Calculated properties

DFT-PBEsol predicts that tetragonal Ta₄BaC₆ (No. 123) (+2% uniaxial strain along [110]) has a density of states within about 0.4 eV of the Fermi energy of 0.551 states/eV per atom, a strain energy per atom of 1.633 meV per atom and a longitudinal stress in uniaxial tension (+) or compression (−) of 1.774 GPa. MGGAC predicts that Mn2Ga3 (P4/m) (spins alternating (001) planes) has a density of states within about 0.4 eV of the Fermi energy of 0.340 states/eV per atom and a largest atomic spin magnetic moment of 3.370 μB. DFT-HSE06 gives hexagonal AlAuSc (No. 190) (+1.6% biaxial strain in the (10-10) plane, other dimensions held) a density of states within about 0.4 eV of the Fermi energy of 0.359 states/eV per atom and an avg. in-plane stress (+ = tension) of 3.808 GPa. v2-sregTM gives rhombohedral As₈Te₃ (No. 166) (at 2 GPa) (remark: doubtful: the k-mesh, or the interpolation on it, may be too coarse) a density of states within about 0.4 eV of the Fermi energy of 0.217 states/eV per atom.